First-principles data

crystal, symmetry, case, method, remark, result
CoSc5S4, I4/m, (001) surface, "PET-MAD, on structures that it relaxed and DFT didn't", "on (001), with the saddle 0.45 eV below the gas", "barrier to splitting gaseous NH3 by a learned potential, which relaxed the structures 0.00 eV"
Ta₄Ti₄Sc₁₇C₂₁(011) surface, "P1̄, No. 2", -, r²SCAN, -, surface energy 2.17 J/m2
Rh₂MnTh, "Fm3̄m, No. 225", -, r²SCAN, -, net moment 1.16 μB/atom
Lu3NbO7, C2221, -, r²SCAN, -, volume 12.7 Å³/atom
CeSn3O8, P2/c, -, r²SCAN, -, net moment 0.00 μB/atom
calcite-type GaBO3, R-3c, -, r²SCAN, -, hole self-trapping energy 0.70 eV; depth of the self-trapped hole's level 1.94 eV
C4A3, "I4̄3m, No. 217", -, r2SCAN+rVV10, -, shear modulus 34 GPa; Young's modulus 93 GPa
PtRhSb₂, "Pmma, No. 51", slab: large, RPBE, -, adsorption energy of H by RPBE -0.21 eV; adsorption energy of S by RPBE -0.12 eV; adsorption energy of H less that of S by RPBE -0.09 eV
Ga₆PtLa(112) surface, "P4/mmm, No. 123", -, r²SCAN, -, surface energy 1.03 J/m2
Ta10Te5Se13, Cm, -, r2SCAN+rVV10, -, shear modulus 40 GPa; Young's modulus 100 GPa
Zr4C2O3, R-3m, -, r²SCAN, -, energy of formation -2.22 eV/atom
Ga₇Ag₁₆TlB₈O₃₂, "P1, No. 1", -, r2SCANh, -, calculated band gap with spin-orbit coupling 1.43 eV; density 6.91 g/cm³; energy above competing phases 102 meV/atom
YKSiS₄, "P2₁, No. 4", -, PBEsol ΔSCF, -, Stokes shift of Ce³⁺ 0.31 eV
Nb₄Si₂S₈Cl₃F₃, "R3m, No. 160", -, vdW-DF3-opt2, -, net moment 0.00 μB/atom
Ni3SnGe, Pmma, -, r²SCAN, -, density 8.88 g/cm³; energy above competing phases 19 meV/atom; cohesive energy 4.45 eV/atom; states at Fermi level 0.51 per eV per atom
Cs2Sr3Ti4O11F2, Fmm2, -, r²SCAN, -, shear modulus 32 GPa; Young's modulus 81 GPa
ordered CdTe₀.₂₅Se₀.₂₅S₀.₅, "I4̄2m, No. 121", point defect P_S, "r2SCAN+rVV10, against HSE06's band edges", -, "defect's deepest level, from the nearer band edge 0.68 eV; dopant acceptor level above the valence-band top 0.68 eV"
Sr9Bi2Te6, P-1, (01-1) surface, r2SCAN+rVV10, may be polar, surface energy 0.70 J/m2
CrPb₂O₄, "P4₂/mbc, No. 135", -, HSE, -, calculated band gap 0.77 eV
CoLaGe, "P4/nmm, No. 129", treated as non-magnetic, r²SCAN, -, energy of formation -0.54 eV/atom
GaTl₂Cl₉, "C222₁, No. 20", -, r2SCAN+rVV10, -, shear modulus 4 GPa; Young's modulus 10 GPa
Cu3Pd12SnS7, R3m, -, r2SCANh, -, volume 15.7 Å³/atom
titania, "P2₁/m, No. 11", point defect Heᵢ, r²SCAN, -, binding energy of one added He atom -0.62 eV; volume that one added He atom takes up 9.0 Å³; change of the cell's net moment with one He atom added 0.00 μB
Ta₁₆PdZn₇O₄₈(010) surface, "C2/m, No. 12", -, r²SCAN, -, surface energy 1.10 J/m2
PaCu₂RbS₄(001) surface, "C2/m, No. 12", -, r²SCAN, may be polar, surface energy 0.49 J/m2
Cs2HfNiAs2, P-4m2, -, r2SCAN+rVV10, -, energy of formation -0.67 eV/atom
SrCaY8Th2C15, P2/m, -, GGA-PBEsol, -, energy of formation -0.26 eV/atom
yttrium monoselenide, "P6₃/mmc, No. 194", -, r²SCAN, -, density 5.78 g/cm³; energy above competing phases -28 meV/atom; cohesive energy 5.34 eV/atom; states at Fermi level 0.29 per eV per atom
In₂La₅Rb₂Te₆, "P3̄m1, No. 164", -, r2SCAN+rVV10, -, density 5.67 g/cm³; cohesive energy 4.45 eV/atom; states at Fermi level 0.142 per eV per atom
Y3Pd20Si6, Fm-3m, -, r²SCAN, -, mean surface energy of the equilibrium shape 1.56 J/m²; flatness of the equilibrium shape 1; elongation of the equilibrium shape 1; sphericity of the equilibrium shape 0.96; formation energy of a 5 nm particle -0.642 eV per atom
Sn₄O₅F₆, "C2/m, No. 12", -, r2SCAN+rVV10, -, shear modulus 42 GPa; Young's modulus 103 GPa
Pd₂NiCa₂, "Immm, No. 71", -, r²SCAN, -, density 5.83 g/cm³; energy above competing phases 40 meV/atom; cohesive energy 3.90 eV/atom; states at Fermi level 0.37 per eV per atom